Computed values

vdW-DF2 run on HI adsorbed on bare W(110), coverage 0.88 per nm², intact (remark: at best metastable, as a reacted form is lower in r2SCAN+rVV10) finished: shortest I-W bond length between adsorbate and surface = 3.05 angstrom